Calculated properties

amorphous InGaZnO4, O atom (bonded to 2 In and 1 Ga; to 3 In and 1 Ga without the defect; 3.65 Å from the defect) at interstitial H (charge -1; as H on metal; nearest metals Ga at 1.8 Å, In at 1.9 Å, Ga at 2.7 Å, Zn at 3.0 Å and In at 3.1 Å) by DFT-r2SCAN (remark: such values missed their lab check; a learned potential made the glass; usually not the lowest form at this charge) -> nuclear quadrupole coupling constant C_Q of ¹⁷O 4.89 MHz, asymmetry ηQ of the quadrupole coupling tensor 0.79